{"compound": "Zr9Mo4Ir", "space_group": "P6_3/mmc", "method": "r2SCAN", "permittivity at 633 nm (ε1)": -5.1, "permittivity at 633 nm (ε2)": 27}